First-principles data

crystal & symmetry & case & functional & result & experiment \\
\hline
Cu4SnS5 & I-4 & - & r2SCAN & volume per atom 18.8 Å^3/atom & - \\
RbBaGdH$_6$ & P$\bar{6}$ & - & r2SCAN & D$_{calc}$ 4.57 g cm⁻³; E$_{compound}$ − E$_{competing}$ phases 17 meV/atom; energy of cohesion 2.86 eV/atom & - \\
cubic perovskite CsEuF$_3$ & - & - & PBE & calculated E$_g$ 0.00 eV & - \\
Zr$_4$FeNi & I422 & - & PBE & net magnetization 0.00 μB/atom & - \\
K$_3$Bi$_2$(PO$_4$)$_3$ & P6$_3$/m & - & r2SCAN & D$_{calc}$ 4.60 g cm⁻³; E$_{compound}$ − E$_{competing}$ phases 55 meV/atom; energy of cohesion 4.77 eV/atom & - \\
Cs$_2$Ac(N$_3$)Te$_2$ & P$\bar{3}$m1 & - & r2SCAN+rVV10 & enthalpy of formation -0.99 eV/atom & - \\
Ca$_4$Ni$_3$C$_5$ & C2/m & spin polarisation off & r2SCAN & calculated E$_g$ 0.00 eV & - \\
NiHfTa$_2$O$_8$ & P2 & - & PBE & maximum on-site magnetic moment 1.57 Bohr magnetons; magnetic polarization J 0.00 T; min(E$_{non}$-FM) − E$_{FM}$ -6 meV per magnetic atom & - \\
CoFeCrO$_4$ & Imma & - & r2SCAN+U & net magnetization 0.14 μB/atom & CoFeCrO4 (spinel, Fd-3m): saturation moment per atom 0.143 μB (4 K) \\
rubidium metaphosphate (RbPO$_3$) & Pbcm & - & HSE06 & calculated E$_g$ 7.23 eV & - \\
Mg$_2$PCl & Pna2$_1$ & - & r2SCAN+rVV10 & D$_{calc}$ 1.95 g cm⁻³; E$_{compound}$ − E$_{competing}$ phases 196 meV/atom; energy of cohesion 3.27 eV/atom & - \\
Sr$_4$Bi$_2$O & I4mm & - & HSE06 & calculated E$_g$ 1.43 eV & - \\
SrCrCl$_4$ & I4/mcm & - & r2SCAN+rVV10 & enthalpy of formation -2.17 eV/atom & - \\
Rb$_2$SnTe$_3$ & C2/m & - & r2SCAN & enthalpy of formation -0.84 eV/atom & - \\
MgSiO3 & R-3c & - & PBE & net magnetization 0.00 μB/atom & - \\
K$_3$Zn$_2$GaSb$_3$ & P31m & - & r2SCAN+rVV10 & net magnetization 0.00 μB/atom & - \\